First-principles data

RbBF4 in Pnma, neutral B vacancy (V_B), B-rich / r²SCAN / unrelaxed defect formation energy 14.82 eV / change in total magnetization 1 μB
diamond cubic Si in Fd-3m, substitutional B (B_Si) / HSE06 / net spin magnetic moment ms at defect charge -1 0 μB
tetragonal Na3PS4 (100) surface in P-42_1c, outermost layer S, subsurface S and Na3P / r²SCAN / outward relaxation of surface S atoms relative to the slab center -0.03 Å
BaZn(BO3)F in P-6, B vacancy (V_B) / r²SCAN with HSE06 band edges (remark: further charges may be stable) / (+2/+1) CTL above the VBM 1.08 eV / (+2/+1) CTL below the CBM 4.39 eV / (+1/0) CTL above the VBM 2.75 eV / (+1/0) CTL below the CBM 2.72 eV / (0/−1) CTL above the VBM 2.80 eV / (0/−1) CTL below the CBM 2.67 eV
beta-Ga2O3 in C2/m, Hf-Zn pair (Hf_Ga–Zn_Ga) / HSE06 / pairing energy (positive if bound) for Fermi level at the host's own trapped hole's level -0.27 eV / pairing energy (positive if bound) for EF at midgap 0.56 eV / pairing energy (positive if bound) for EF at the CBM 0.56 eV / pairing energy (positive if bound) for neutral defects 3.76 eV
Sr4V3O10 (103) surface in I4/mmm, outermost layer O, subsurface SrO / r²SCAN / workfunction 3.5 eV
Zr2V3Ru in P6_3/mmc / r²SCAN / net magnetic moment μ 0.0 μB per atom
FeNbTe2 in Pmna / r²SCAN+rVV10 / layer exfoliation energy 24.1 meV/Å^2 / per-atom exfoliation energy 77 meV/atom / monolayer density of states at the Fermi level 0.43 per eV per atom / work function W of the 2D sheet 4.55 eV / net moment μ_net of the free-standing layer 2.1 μB per formula unit
Ag2GeO3 (110) surface in Cmc2_1, outermost layer Ag, subsurface O, from the bulk band edges / r²SCAN / ionization potential (IP) 6.3 eV
La3Ga4Al2 (20-1) surface in C2/m, outermost layer Ga, subsurface La / r²SCAN / surface energy σ 1.3 J/m2
cubic Sc2O3 in Ia-3, Si-H pair (Si_Sc–H_i) / HSE06 / pairing energy (positive if bound) for Fermi level at the host's own trapped hole's level 0.16 eV / pairing energy (positive if bound) for EF at midgap 0.16 eV / pairing energy (positive if bound) for EF at the CBM -0.44 eV / pairing energy (positive if bound) for neutral defects 3.47 eV
Zn2Si2AsP3 (11-1) surface in C2, outermost layer ZnSiAsP, subsurface SiP, from the bulk band edges / HSE06 / conduction band minimum below the vacuum level 3.9 eV
ZrPtGe (100) surface in Pnma, outermost layer Zr, subsurface Pt / r²SCAN / outward relaxation of surface Zr atoms relative to the slab center -0.30 Å
ZnBe3Se4 in P-43m, Fe replacing Zn (Fe_Zn) / r²SCAN with HSE06 band edges (remark: further charges may be stable) / (+1/0) CTL above the VBM 0.83 eV / (+1/0) CTL below the CBM 2.73 eV / (0/−1) CTL above the VBM 2.59 eV / (0/−1) CTL below the CBM 0.97 eV
Rb3VO(CO3)(O2)2 (010) surface in Cm, outermost layer Rb, subsurface O, from the bulk band edges / r²SCAN / ionization potential (IP) 4.1 eV
Na4Ge2Se5 (001) surface in P-1, outermost layer a half layer of Na, subsurface Se, from the bulk band edges / r²SCAN+rVV10 / ionization potential (IP) 4.8 eV